Computed values

When the band of the antisymmetric C-H stretch of CH3 bonded to Si (6 modes per cell) at the reacting site before the step O-SiMe3* + Sn(NMe2)4 → O-Sn(NMe2)3* + SiMe3(NMe2) (earlier: SiMe3(NMe2) binds at O-H and loses NMe2 as HNMe2) on α-cristobalite SiO2(101) with a single-silanol density of 4.9 nm⁻² (1.6 nm² supercell) is calculated with rev-vdW-DF2, the average interatomic distance in the bonds that stretch is 1.103 Å.